* free-standing (011) slab of monoclinic (P21/c) Hf0.5Zr0.5O2 with 8 cation layers, hafnium and zirconium occupying alternate planes, 3 HCl added to each face of the 38 Å² cell: r2SCAN+rVV10 (remark: not checked against measurements; some molecules are loosely bound and turn easily; sensitive to the arrangement of H) layer-resolved ECoN, cation layer 7 from the higher-E_vac surface 6.6, layer-resolved ECoN, cation layer 8 from the higher-E_vac surface 6.6